Q: What does r2SCAN+rVV10 give for a free-standing (101) film of 8 cation layers cut from polar orthorhombic (Pca21) HfO2 (polar axis c, with 4 H2O taken up on each face per 36 Å² cell) (remark: not checked against measurements; includes the effect of the field from its faces' net charge; it may have no barrier to the lower form; only metastable)?
A: The abs. excess shear stress (per face, along the 5.01 Å cell axis) is 0.82 N/m.